Q: What does r2SCAN+rVV10 give for one H2O molecule in a-ZrSiO4 (at one cell's bottleneck, in a ring of 2 Zr, 4 Si and 6 O atoms, centred 2.05 Å from the nearest atom of the undisturbed glass, closest contact H to O 1.90 Å, at the transition state) (remark: a learned potential made the glass; bonds of the glass change; for the intact gas, which may also react with the glass; one of the path's saddles is unconfirmed, so the barrier may be too low; a lower path may be missing)?
A: The highest harmonic frequency of the guest (host atoms fixed) is 3720 cm⁻¹, the 2nd highest harmonic normal-mode frequency of the gas species with the glass network fixed is 3640 cm⁻¹, the harmonic wavenumber ν̃ of the 3rd highest guest mode in a rigid glass matrix is 1640 cm⁻¹, the guest harm. vib. freq. (4th highest, glass fixed) is 700 cm⁻¹, the guest harm. vib. freq. (5th highest, glass fixed) is 450 cm⁻¹ and the guest harm. vib. freq. (6th highest, glass fixed) is 410 cm⁻¹.

Q: What does RPBE ΔSCF on r2SCAN+rVV10 geometries give for a C atom (bonded to 3 H, and to 3 Mo of the surface) of intact adsorbed CH3 on Mo(110) (clean surface) (surface coverage 0.89 nm⁻²)?
A: The E_B(C 1s) (E_F = 0, calibrated to one experimental line) is 284.25 eV.

Task: estimate the PBEsol result for the band of the antisymmetric deformation of CH3 bonded to N (mixed with the antisymmetric deformation of CH3 bonded to C; scissor of CH2 bonded to C and N; 7 modes per cell) at the reacting site after the step Hf(NEtMe)4 → Hf(NEtMe)3* + NEtMe* on p(2×2) asymmetric-dimer phase of bare Ge(100) (1.3 nm² surface cell) (remark: not checked against measurements; another conformer than in r2SCAN+rVV10; the product may have lower forms).
Answer: IR band intensity per simulation cell (electric field along the surface normal) 3.8 km/mol

Q: What does PBEsol on r2SCAN geometries give for vacancy-assisted Co migration in rhodium aluminide in #221 (replacing rhodium, with a rhodium-site vacancy as its partner)?
A: The transition-state cobalt magnetic moment is 0 μB.

Q: What does DD-r2SCAN give for N_i–O_i in silicon (total magnetization (μB): 0 for q = +1, 1 for q = 0) (remark: one charge is never the lowest (negative U); one vibration describes it poorly; the carrier changes its orbital on the way; such barriers missed their lab check, and real ones can be far lower)?
A: The ΔE_b for hole capture, q = 0 (classical, from potential energy curves along the configuration coordinate) is 0.29 eV.

Task: estimate the HSE06 ΔSCF on r2SCAN geometries result for a Ga atom (neighbours O at 1.78, 1.80, 1.87 and 1.90 Å; nearest metal Ga at 2.99 Å; 2.41 Å from the defect) at interstitial H (charge +1; as a hydroxyl; nearest metals Ga at 2.4 Å, Ga at 2.4 Å, Ga at 2.8 Å, Ga at 3.0 Å and Ga at 3.3 Å) in amorphous Ga2O3 (remark: not checked against measurements; a learned potential made the glass; without the cell's charged background, about 0.2 eV higher per unit of positive charge).
Answer: Ga 2p XPS binding energy shift vs. the mean over Ga atoms in the defect-free film 0.44 eV

Q: What does PBEsol ΔSCF on r2SCAN geometries give for Cl on S's site next to Re on Mo's site in 2H-MoS2 in P63/mmc (2H polytype, at the measured lattice, charge 0, atom: Mo with 5 S at 2.39 to 2.41 Å and 1 Cl at 2.49 Å, 2.5 Å from the defect) (remark: such values missed their lab check, which had only other elements)?
A: The Mo 3d binding energy shift with respect to the pristine bulk is 0.07 eV.

Task: estimate the harmonic transition-state theory on optB88-vdW//rev-vdW-DF2 result for the reaction Ti(CH3)2Cp2* → Ti(CH3)2(Cp)* + (Cp)* on Si-terminated C54-TiSi2(111) precovered with 8.8 Cl per nm² (1.82 nm² cell) (remark: the same calculation in rev-vdW-DF2 missed its lab check on clean surfaces' barriers; the surface itself rearranges; the layer rearranges into a lower form than its reference; the barrier may be far too high, as the path may not begin at the reactant's lowest pose; counts from the reactant's rearranged layer; the top may be too high, as its layer is in a higher form than the reactant's; may include a further rebuilding of the surface; a lower path may have been missed; only an estimate, as no saddle converged; may be too fast, as any rise to the separated fragments isn't counted).
Answer: log₁₀ of the forward rate constant k_f (s⁻¹) at 200 °C -8.4, log₁₀ of the forward rate constant k_f (s⁻¹) at 300 °C -4.6 and log₁₀ of the forward rate constant k_f (s⁻¹) at 400 °C -2.0

Task: estimate the HSE06 result for Ni_Al in rhombohedral lanthanum aluminate (total magnetization (μB): 1 for q = 0, 2 for q = -1) (remark: from an extrapolated curve; such barriers missed their lab check, and real ones can be far lower).
Answer: ΔE_b for hole capture, q = -1 (classical, from potential energy curves along the configuration coordinate) 0.04 eV

Q: What does harmonic transition-state theory on RPBE//rev-vdW-DF2 give for SiHCl3(ads) → SiCl3(ads) + H(ads) on tetragonal MoSi2(112) (Si termination, Si precoverage 16.9 nm⁻²) (supercell area of 1.24 nm²) (remark: the layer has a lower arrangement that the search missed; the surface itself rearranges; counts from the reactant's rearranged layer; may be too fast, as any rise to the separated fragments isn't counted)?
A: The log10 of the reaction probability per gas-surface collision at 300 °C is -10.8.

Q: What does r2SCAN give for a Zn atom (bonded to 4 O at 1.96 to 2.07 Å) in Ga-Zn-O in the amorphous phase (Ga:Zn at. ratio 1:2) (defect-free quenched configuration #7) (remark: such values missed their lab check; a learned potential made the glass)?
A: The ⁶⁷Zn quadrupolar coupling constant C_Q is 20.4 MHz and the quadrupole asymmetry parameter η is 0.68.

Q: What does r2SCAN give for an In atom (neighbours O at 2.01, 2.12, 2.34, 2.46 and 2.57 Å; H at 1.73 Å; nearest metal Zn at 3.09 Å; 1.73 Å from the defect) at interstitial H (charge -1; as H on metal; nearest metals In at 1.7 Å, Zn at 1.8 Å, In at 2.1 Å, In at 3.3 Å and In at 3.4 Å) in In-Zn-O in the amorphous phase (In:Zn at. ratio 2:1) (remark: such values missed their lab check, which had only other elements; a learned potential made the glass; usually not the lowest form at this charge)?
A: The C_Q(¹¹⁵In) is -399 MHz and the quadrupole asymmetry parameter η is 0.84.

Q: What does r2SCAN+rVV10 give for a single adsorbed Al atom on Al(111) surface-alloyed with Pb to 25% of the top layer (remark: the adatom is metastable, as it's lower once it enters or rearranges the surface; the added element's arrangement is assumed)?
A: The d(ad–Al), shortest, most stable site is 2.73 Å, the elevation above the unadsorbed surface's outermost atom at the energetically lowest site is 0.77 Å, the net atomic charge from Bader analysis at the most stable site is 0.09 e and the absolute Hirshfeld spin moment of the adatom at its most stable site is 0.00 μB.

Q: What does HSE06 + one-dimensional multiphonon theory give for Cr on Zn's site in zinc-blende ZnS in F-43m (net spin 4 μB at charge 0 and 5 μB at charge -1) (remark: other routes probably dominate; such values missed their lab check badly, and real capture can be far faster)?
A: The direct multiphonon electron capture cross-section at room temperature, charge state 0 is 8.4e-20 cm², the direct multiphonon electron capture cross-section at 150 K, charge state 0 is 1.7e-20 cm², the direct multiphonon electron capture cross-section at 450 K, charge state 0 is 2.1e-19 cm², the C_n (300 K, direct multiphonon capture, defect charge q = 0 before capture) is 2.2e-12 cm³/s and the apparent activation energy for thermally activated electron capture, from σ_n(T) near 300 K, capture at charge 0 is 0.06 eV.

Q: What does r2SCAN+rVV10 give for the etch step (*O)SiF3 + ClF3(g) → *OClF2 + SiF4(g) (ClF3 breaking the last Si-O back bond; once the site has reacted with 2 HF) on α-cristobalite SiO2(101) surface with a coverage of 4.9 F/nm² (cell area 1.63 nm²)?
A: The theoretical thin-slab bandgap (before the etch step, surface states included) is 6.90 eV.

Q: What does LAK on r2SCAN geometries give for an O atom (bonded to 3 In and 1 Ga; to 2 In and 1 Ga without the defect; 2.79 Å from the defect) at interstitial H (charge -1; as a hydroxyl; nearest metals Ga at 2.3 Å, Zn at 2.5 Å, In at 2.6 Å, In at 2.8 Å and Zn at 2.8 Å) in amorphous In-Ga-Zn oxide (In:Ga:Zn = 3:1:2) (remark: such values missed their lab check; a learned potential made the glass; it may ionize in a larger cell; metals trap two of the electrons, and in HSE06 such forms are almost never as stable as charge +1)?
A: The NQCC C_Q for ¹⁷O is -2.94 MHz.

Q: What does optB86b-vdW on r2SCAN geometries give for Cu_Sc in ScAl in #221 (chemical potentials bounded by the elemental phases or spontaneous vacancy formation, competing compounds not considered) (remark: not checked against measurements; may not be converged with the cell's size)?
A: The solution energy of Cu under Sc-rich conditions, relative to bulk Cu is 0.82 eV and the solution energy of Cu under Al-rich conditions, relative to bulk Cu is -0.13 eV.

Task: estimate the G0W0@ωB97X-D3(BJ)//ωB97X-D3(BJ) result for gaseous Sn(SiH3)4 (name: tetrakis(silyl)tin).
Answer: BE of occupied level 1 (levels counted from the highest, degeneracies grouped) 9.6 eV

Task: estimate the HSE06 on r2SCAN geometries result for an O atom (bonded to 2 In and 1 Ga at 1.86 to 2.18 Å) (the lower in coupling of 2 such) in non-crystalline In–Ga–Zn oxide with [In]:[Ga]:[Zn] = 3:1:1 (defect-free quenched configuration #5) (remark: such values missed their lab check; a learned potential made the glass).
Answer: NQCC C_Q for ¹⁷O 5.15 MHz

Task: estimate the RPBE//r2SCAN+rVV10 result for the reaction O-AlBr2* + H2O → O-AlBr(OH)* + HBr (co-reactant's ligand exchange; following O-H* + AlBr3 → O-AlBr2* + HBr; the grafted Al is bonded to one O and two OH of the surface) on hydroxylated α-Al2O3(0001) surface (15.3 bridging OH nm⁻²) (1.37 nm² supercell) (remark: not checked against measurements; other bonds change too).
Answer: E(separated products) − E(separated reactants) 0.18 eV, pre-desorption reaction energy, from separated reactants to adsorbed products 0.03 eV and product desorption energy 0.15 eV

Task: estimate the r2SCAN result for C on O's site next to a vacancy of O in monoclinic HfO2 in P21/c (on the O site with 4 Hf neighbours at a mean 2.20 Å and the O site with 3 Hf neighbours at a mean 2.08 Å, net spin 0 μB at charge +2 and 1 μB at charge +1, in a metastable form at charge +1) (remark: it has rearranged away from the named sites; one charge is never the lowest (negative U); one vibration describes it poorly; the host also self-traps holes; such barriers missed their lab check, and real ones can be far lower).
Answer: ΔE_b for hole capture, q = +1 (classical, from potential energy curves along the configuration coordinate) 1.95 eV

Task: estimate the r2SCAN on PBEsol geometries result for randomly distributed substitutional Zr on Al sites in nickel monoaluminide in #221 (6.1 defects per 100 lattice sites, i.e. 12% of the Al sublattice).
Answer: approximate relative contribution of nickel to the PDOS at E_F 85 %, approximate relative contribution of aluminum to the PDOS at E_F 7 % and approximate relative contribution of zirconium to the PDOS at E_F 8 %

Q: What does HSE06 on r2SCAN geometries give for a Zn atom (bonded to 5 O at 1.95 to 2.43 Å) in non-crystalline In–Ga–Zn oxide with [In]:[Ga]:[Zn] = 2:1:3 (defect-free quenched configuration #7) (remark: such values missed their lab check; a learned potential made the glass)?
A: The ⁶⁷Zn quadrupolar coupling constant C_Q is -31.0 MHz.

Task: estimate the DD-r2SCAN result for Sc on C's site in C in Fd-3m (net spin 1 μB at charge 0 and 0 μB at charge -1).
Answer: (0/-1) acceptor level above the valence band 2.16 eV and (0/-1) acceptor level below the conduction band 3.42 eV

Q: What does binary-encounter-Bethe (BEB) theory on G0W0 levels//ωB97X-D3(BJ) give for gaseous MoH6 (name: molybdenum hexahydride) (remark: not checked against measurements)?
A: The Maxwellian-averaged ionization rate coefficient at an electron temperature of 2 eV is 2.6e-16 m³/s, the Maxwellian-averaged ionization rate coefficient at an electron temperature of 3 eV is 2.3e-15 m³/s, the Maxwellian-averaged ionization rate coefficient at an electron temperature of 5 eV is 1.5e-14 m³/s and the Maxwellian-averaged ionization rate coefficient at an electron temperature of 10 eV is 7.2e-14 m³/s.

Q: What does PBEsol on r2SCAN geometries give for one impact of a neutral 25 eV F atom on bare (0001) face of Ru (normal incidence, impact parameter 0.77 Å to a topmost Ru and 1.30 Å to a second Ru 2.0 Å below the top, T = 0 K, at maximum force on the projectile) (remark: not checked against measurements; one trajectory, not a mean)?
A: The P.E. w.r.t. the resting slab and a non-interacting projectile is 13.11 eV.

Task: estimate the RPBE//r2SCAN+rVV10 result for the reaction 1/2 Br2(g) → Br(surface) on Br-covered Cu(111) at a coverage of 18.2 Br atoms/nm², starting from the clean surface (0.66 nm² supercell) (remark: r2SCAN+rVV10 missed its lab check; a lower structure may exist; a rebuilt layer, which a real surface needn't reach).
Answer: mean ΔE_rxn from zero up to this coverage -0.55 eV and mean ΔE_rxn from 13.7 nm⁻² up to this coverage 0.20 eV

Task: estimate the DD-RSH-CAM result for Pd_i in hexagonal germanium dioxide (remark: a lower state may be missing; less sure for a partly filled d or f shell; the carriers may be the host's own; a charge may not be stable; the host's gap may be too wide; this method missed its lab check).
Answer: (+4/+3) transition level above the valence band 0.53 eV and (+4/+3) transition level below the conduction band 7.85 eV

Q: What does HSE06 on r2SCAN geometries give for an O atom (bonded to 3 In; 3.46 Å from the defect) at interstitial H (charge -1; as a hydroxyl; nearest metals Zn at 2.3 Å, Zn at 2.6 Å, In at 2.7 Å, In at 2.7 Å and In at 3.0 Å) in In-Zn-O in the amorphous phase (In:Zn at. ratio 5:1) (remark: such values missed their lab check; a learned potential made the glass; it may ionize in a larger cell; metals trap two of the electrons, and in HSE06 such forms are almost never as stable as charge +1; includes a lasting rearrangement of the glass)?
A: The NQCC C_Q for ¹⁷O is 5.89 MHz.

Q: What does r2SCAN give for Zn2SnO4 (P4122) doped with Si on 3.12% of the Zn sites (7.7×10²⁰ cm⁻³) (neutral dopants in a periodic cell, adjacent to 4 O, pure-host r2SCAN lattice, point group 2 at the site) (remark: the same calculation in HSE06 missed its lab check; another form is close in energy, and other methods may prefer it)?
A: The spin-orbit correction to the optical effective mass m*_opt in a rigid-band model of the pristine host at equal electron density is 0.0 %.

Task: estimate the HSE06 result for Be_Al–C_N in aluminum nitride (charge +1, spin 1/2, about Cs symmetry, nucleus: Al with 3 N at 1.85 to 1.91 Å and 1 C at 2.23 Å, 2.23 Å from the atom with the most spin, mean of 2 alike) (remark: this charge is never the stable one).
Answer: quadrupole coupling constant C_Q(²⁷Al) 12.5 MHz, η 0.59, atomic spin population (Voronoi partitioning) 0.062 electrons, site-projected net spin of s character (PAW sphere) 0.007 electrons, p contribution to the site's PAW-sphere spin magnetisation 0.021 electrons and d-projected spin magnetization within the atom's PAW sphere 0.008 electrons

Q: What does harmonic transition-state theory on RPBE//rev-vdW-DF2 give for the reaction SiHI2* → SiI2* + H* on Si-terminated Mo3Si(110) precovered with 11.8 Si per nm² (1.35 nm² cell) (remark: the surface itself rearranges; an adsorbed state may be short-lived)?
A: The log10 of the site-normalized backward rate constant in s⁻¹ at unit coverages, 300 °C is 5.2.